Computed values

ErB2C2 (P4/mbm) by r2SCAN -> plasma energy ħω_p 5.28 eV, Fermi-surface rms average of vF 7.84 ×10⁵ m/s, product of resistivity and mean free path 15.1 ×10⁻¹⁶ Ω m², ωp,min 5.15 eV, largest intraband plasma frequency 5.34 eV, product of bulk resistivity and mean free path (ρ0λ) along the optimal axis 14.2 ×10⁻¹⁶ Ω m²
Al5Pd3Sr2 (Ibam) by r2SCAN -> plasma energy ħω_p 3.34 eV, Fermi-surface rms average of vF 4.46 ×10⁵ m/s, product of resistivity and mean free path 21.1 ×10⁻¹⁶ Ω m², ωp,min 2.84 eV, largest intraband plasma frequency 3.76 eV, product of bulk resistivity and mean free path (ρ0λ) along the optimal axis 16.9 ×10⁻¹⁶ Ω m²
Pt6MnNb (P4/mmm) by r2SCAN -> plasma energy ħω_p 3.45 eV, Fermi-surface rms average of vF 3.77 ×10⁵ m/s, product of resistivity and mean free path 17.8 ×10⁻¹⁶ Ω m², ωp,min 3.18 eV, largest intraband plasma frequency 3.58 eV, product of bulk resistivity and mean free path (ρ0λ) along the optimal axis 17.1 ×10⁻¹⁶ Ω m²
Al2Co3Y (P6/mmm) by r2SCAN -> plasma energy ħω_p 3.11 eV, Fermi-surface rms average of vF 2.99 ×10⁵ m/s, product of resistivity and mean free path 17.5 ×10⁻¹⁶ Ω m², ωp,min 1.99 eV, largest intraband plasma frequency 4.60 eV, product of bulk resistivity and mean free path (ρ0λ) along the optimal axis 9.36 ×10⁻¹⁶ Ω m²
FeNi12Si3 (P4/mmm) by r2SCAN -> plasma energy ħω_p 2.21 eV, Fermi-surface rms average of vF 1.92 ×10⁵ m/s, product of resistivity and mean free path 25.5 ×10⁻¹⁶ Ω m², ωp,min 1.57 eV, largest intraband plasma frequency 2.47 eV, product of bulk resistivity and mean free path (ρ0λ) along the optimal axis 21.7 ×10⁻¹⁶ Ω m²
Cs2AuZnO (P21/m) by r2SCAN+rVV10 -> plasma energy ħω_p 2.83 eV, Fermi-surface rms average of vF 9.26 ×10⁵ m/s, product of resistivity and mean free path 56.9 ×10⁻¹⁶ Ω m², ωp,min 0.16 eV, largest intraband plasma frequency 4.89 eV, product of bulk resistivity and mean free path (ρ0λ) along the optimal axis 19.0 ×10⁻¹⁶ Ω m²
BiSc4SbN (Cmcm) by r2SCAN -> plasma energy ħω_p 2.74 eV, Fermi-surface rms average of vF 2.96 ×10⁵ m/s, product of resistivity and mean free path 21.6 ×10⁻¹⁶ Ω m², ωp,min 2.08 eV, largest intraband plasma frequency 3.05 eV, product of bulk resistivity and mean free path (ρ0λ) along the optimal axis 18.2 ×10⁻¹⁶ Ω m²
NbWMo6 (P4/mmm) by r2SCAN -> plasma energy ħω_p 6.31 eV, Fermi-surface rms average of vF 7.83 ×10⁵ m/s, product of resistivity and mean free path 10.6 ×10⁻¹⁶ Ω m², ωp,min 6.30 eV, largest intraband plasma frequency 6.32 eV, product of bulk resistivity and mean free path (ρ0λ) along the optimal axis 10.4 ×10⁻¹⁶ Ω m²
RuMn8Mo3 (P3m1) by r2SCAN -> plasma energy ħω_p 1.44 eV, Fermi-surface rms average of vF 1.07 ×10⁵ m/s, product of resistivity and mean free path 28.6 ×10⁻¹⁶ Ω m², ωp,min 1.19 eV, largest intraband plasma frequency 1.54 eV, product of bulk resistivity and mean free path (ρ0λ) along the optimal axis 25.0 ×10⁻¹⁶ Ω m²
AgGe2Te4 (P-42m) by r2SCAN+rVV10 -> plasma energy ħω_p 2.95 eV, Fermi-surface rms average of vF 5.06 ×10⁵ m/s, product of resistivity and mean free path 28.8 ×10⁻¹⁶ Ω m², ωp,min 2.74 eV, largest intraband plasma frequency 3.05 eV, product of bulk resistivity and mean free path (ρ0λ) along the optimal axis 27.5 ×10⁻¹⁶ Ω m²
ZnMg6Ca2 (C2/m) by r2SCAN -> plasma energy ħω_p 4.55 eV, Fermi-surface rms average of vF 6.56 ×10⁵ m/s, product of resistivity and mean free path 16.5 ×10⁻¹⁶ Ω m², ωp,min 4.03 eV, largest intraband plasma frequency 4.91 eV, product of bulk resistivity and mean free path (ρ0λ) along the optimal axis 14.7 ×10⁻¹⁶ Ω m²
HfCrSe4 (P2/m) by r2SCAN+rVV10 -> plasma energy ħω_p 2.68 eV, Fermi-surface rms average of vF 3.88 ×10⁵ m/s, product of resistivity and mean free path 28.5 ×10⁻¹⁶ Ω m², ωp,min 2.16 eV, largest intraband plasma frequency 3.16 eV, product of bulk resistivity and mean free path (ρ0λ) along the optimal axis 21.1 ×10⁻¹⁶ Ω m²
Y3SbSe2 (Immm) by r2SCAN+rVV10 -> plasma energy ħω_p 4.99 eV, Fermi-surface rms average of vF 7.66 ×10⁵ m/s, product of resistivity and mean free path 15.7 ×10⁻¹⁶ Ω m², ωp,min 4.63 eV, largest intraband plasma frequency 5.26 eV, product of bulk resistivity and mean free path (ρ0λ) along the optimal axis 14.8 ×10⁻¹⁶ Ω m²
RhLaAs (P-6m2) by r2SCAN -> plasma energy ħω_p 4.26 eV, Fermi-surface rms average of vF 4.86 ×10⁵ m/s, product of resistivity and mean free path 14.0 ×10⁻¹⁶ Ω m², ωp,min 2.22 eV, largest intraband plasma frequency 4.98 eV, product of bulk resistivity and mean free path (ρ0λ) along the optimal axis 10.8 ×10⁻¹⁶ Ω m²
ordered Hf0.75Ti0.25 (P63/mmc) by r2SCAN -> plasma energy ħω_p 3.74 eV, Fermi-surface rms average of vF 4.04 ×10⁵ m/s, product of resistivity and mean free path 14.7 ×10⁻¹⁶ Ω m², ωp,min 3.68 eV, largest intraband plasma frequency 3.78 eV, product of bulk resistivity and mean free path (ρ0λ) along the optimal axis 13.8 ×10⁻¹⁶ Ω m²
Ru2NiScC (P4/mmm) by r2SCAN -> plasma energy ħω_p 3.07 eV, Fermi-surface rms average of vF 4.30 ×10⁵ m/s, product of resistivity and mean free path 24.3 ×10⁻¹⁶ Ω m², ωp,min 1.81 eV, largest intraband plasma frequency 3.53 eV, product of bulk resistivity and mean free path (ρ0λ) along the optimal axis 18.7 ×10⁻¹⁶ Ω m²